First-principles data

Calculations on a neutral missing indium atom (site 1 of 2) in As2Ga2InP (P3m1) (36-atom cell) with HSE12s (remark: doubtful: the moment doesn't fit the electron count, so bands are partly filled on this k-mesh) yield a calculated energy gap between occupied and unoccupied states of 0.000 eV, a total spin moment per cell of 0.531 μ_B and a highest spin moment of any atom of 0.068 μ_B.

Calculations on substitutional silicon on the arsenic site in AsCs2PSr2 (P4mm) (25% Si) with PBEsol yield a calculated energy gap between occupied and unoccupied states of 0.000 eV.

Calculations on the neutral fluorine self-interstitial in CsF6GaSn (P1) (27-atom cell) with HISS yield a calculated energy gap between occupied and unoccupied states of 2.215 eV and a total spin moment per cell of 1 μ_B.

Calculations on substitutional vanadium on the silicon site in wurtzite-derived beryllium silicon nitride (1 in 8) with r²SCAN yield a calculated energy gap between occupied and unoccupied states of 0.779 eV.

With HSE06, we obtain for BaV3O8 (P21/m) a calculated energy gap between occupied and unoccupied states of 2.801 eV and a highest spin moment of any atom of 0.763 μ_B.

Calculations on Mn substituting for Sc in Sc4C3 (I-43d) (1 in 16) with r²SCAN yield a calculated energy gap between occupied and unoccupied states of 0.000 eV.

Calculations on Ag2SnTe3 (Cc) with LDA yield a calculated energy gap between occupied and unoccupied states of 0.064 eV.

Calculations on a neutral missing phosphorus atom in Al5PSb4 (I-4) (40-atom cell) with r²SCAN (remark: doubtful: the cell's symmetry or starting geometry may have kept it from a lower structure) yield a calculated energy gap between occupied and unoccupied states of 0.000 eV.

With optB88-vdW, we obtain for substitutional lithium on the copper site in stannite Cu2HgS4Sn (1 in 8) a calculated energy gap between occupied and unoccupied states of 0.000 eV.

With MS2, we obtain for substitutional palladium on the aluminum site in Al2Ru (I4/mmm) (25% Pd) a calculated energy gap between occupied and unoccupied states of 0.000 eV.

With optB88-vdW, we obtain for substitutional indium on the cadmium site in CdHg3Se4 (I-42m) (1 in 4) a calculated energy gap between occupied and unoccupied states of 0.000 eV.

Calculations on As substituting for N (site 2 of 4) in AlB3N4 (R3m) (25% As) with LMBJ yield a calculated energy gap between occupied and unoccupied states of 0.000 eV.